Simulation summary

Calculations on CuMgBO3 (P21/m) with an independent-particle absorption spectrum (r²SCAN+rVV10, shifted to HSE06's gap) yield a Δn at 589 nm of 0.380, an index of refraction n for 589 nm light of 2.10 and a calculated offset of the absorption edge above E$_g$ of 0.62 eV.
Measurements on RhBi3 (Pnma) find a band gap of 0 eV (NiB3 type, orthorhombic, a metal, no gap). Calculations on orthorhombic RhBi$_3$ (Pnma, No. 62) with r²SCAN+D4 yield a calculated band gap E$_g$ of 0.00 eV.
With DFT (r2SCAN), we obtain for hexagonal SrIr$_3$Ge$_2$ (P6/mmm, No. 191) a magnetization M of 0.00 μB per atom.
With r²SCAN+rVV10, we obtain for Bi3SIBr2 (C2/m) an enthalpy of formation of -0.50 eV per atom.
Calculations on Li2Sr2H5Cl (P4mm) with DFT (r2SCAN) yield a density of 2.63 g cm⁻³, an E$_{hull}$ (compound itself excluded from the hull) of 85 meV atom⁻¹ and an E$_{coh}$ of 2.83 eV per atom.
With DFT (r2SCAN), we obtain for tetragonal CsB(OH)$_4$ (P42$_1$2, No. 90) (NSP calculation) a mean atomic volume of 10.9 A^3/atom.
With DD-RSH-CAM with spin-orbit coupling, we obtain for orthorhombic BaH$_2$SI$_2$ (Pnma, No. 62) a calculated band gap E$_g$ of 5.04 eV.
With HSE06 with spin-orbit coupling, we obtain for monoclinic Li$_{15}$(N$_3$)Te$_7$ (Cm, No. 8) a HSE06 band-gap energy (SOC included) of 2.76 eV, a VB-edge spin splitting Δ$_v$ from HSE06 of 0.000 meV, a Rashba spin-orbit coupling parameter at the top of the valence band in HSE06 of 0.06 eV Å, a uniaxial share of the spin texture around the valence band maximum, calculated with HSE06 of 84 %, a HSE06-calculated overall uniaxial share of spin polarisation at the valence band edge of 70 % and a CBM spin splitting (HSE06) of 0.000 meV.
With r²SCAN+rVV10, we obtain for orthorhombic Ba$_3$I$_5$Cl (Amm2, No. 38) an enthalpy of formation of -2.18 eV per atom.
With DFT (r2SCAN), we obtain for hexagonal SrPtCd (P-62m, No. 189) an enthalpy of formation of -0.74 eV per atom.
Calculations on hexagonal LiLuPb (P6$_3$mc, No. 186) with DFT (r2SCAN) yield a mean atomic volume of 22.5 A^3/atom.
Calculations on Rb2MoSe4 (Pnma) with r²SCAN+rVV10 yield a magnetization M of 0.00 μB per atom.
Calculations on rhombohedral Al$_3$CrO$_4$(OH)$_4$ (R3m, No. 160) with r²SCAN+U+rVV10 yield a density of 3.44 g cm⁻³ and an E$_{hull}$ (compound itself excluded from the hull) of 30 meV atom⁻¹.
Calculations on BaIn2P (P4/nmm) with DFT (r2SCAN) yield a magnetization M of 0.00 μB per atom.
Calculations on trigonal Sn$_2$(BO$_3$)Cl (P321, No. 150) with r²SCAN+rVV10 yield a magnetization M of 0.00 μB per atom.
With phonons alone in r²SCAN, at 300 K, we obtain for Lu2BiAs (P63/mmc) an electron mean free path λ at 300 K (r2SCAN) of 17.3 nm.
With DFT (r2SCAN), we obtain for monoclinic CaHfSiO$_5$ (C2/c, No. 15) a mean atomic volume of 12.7 A^3/atom.
Calculations on RbScTe4 (P4/nbm) with r²SCAN+rVV10 yield a magnetization M of 0.00 μB per atom.
Calculations on rhombohedral In$_6$MoO$_{12}$ (R-3, No. 148) with hybrid DFT (HSE06) yield a calculated band gap E$_g$ of 3.67 eV.
Calculations on KLi6BiO6 (R-3m) with hybrid DFT (HSE06) yield a calculated band gap E$_g$ of 3.43 eV.
Calculations on Ca4NiO6 (R-3c) with DFT (r2SCAN) yield a mean atomic volume of 12.0 A^3/atom.
Calculations on orthorhombic YTe$_2$Se (Cmcm, No. 63) with r²SCAN+rVV10 yield a magnetization M of 0.00 μB per atom.
With DFT (r2SCAN), we obtain for tetragonal Ni$_6$SnTe$_2$ (I4mm, No. 107) an enthalpy of formation of -0.14 eV per atom.
Calculations on orthorhombic SbF$_3$ (Imm2, No. 44) with r²SCAN+D3 yield a magnetization M of 0.00 μB per atom.